Simulation summary

crystal; system; method; remark; lowest principal value of the force dipole tensor at defect charge q = 0 (positive when it dilates the crystal) [eV]; intermediate principal elastic dipole component, charge 0 (sign convention: positive = expansive) [eV]; elastic dipole tensor, max. principal value (q = 0, > 0 for expansion) [eV]
ferroelectric orthorhombic HfO2; complex formed by a substitutional yttrium impurity at the hafnium site and a substitutional lanthanum impurity at the hafnium site (Y_Hf–La_Hf), in its lowest form at each charge; DD-r2SCAN; not checked against measurements; 23.4; 28.2; 36.6